{"formula": "gas-phase proton-transfer reaction RuH2Cl2 + H2 → RuH3Cl + HCl", "xc": "collision-limit rate theory on ωB97M-V//ωB97X-D3(BJ)", "remark": "this method missed its lab check on rates; no saddle was found, and the real rate may be far lower; a species has a lower, rearranged form; the pair may lose H2 instead; needs a change of spin, so may be far slower; a species is a high-lying singlet, not what would really form", "singlet-channel upper bound on log₁₀[k_∞(100 °C)/(cm³ molecule⁻¹ s⁻¹)]": -21.5, "singlet-channel upper bound on log₁₀[k_∞(200 °C)/(cm³ molecule⁻¹ s⁻¹)]": -18.7, "singlet-channel upper bound on log₁₀[k_∞(300 °C)/(cm³ molecule⁻¹ s⁻¹)]": -16.9, "singlet-channel upper bound on log₁₀[k_∞(400 °C)/(cm³ molecule⁻¹ s⁻¹)]": -15.6}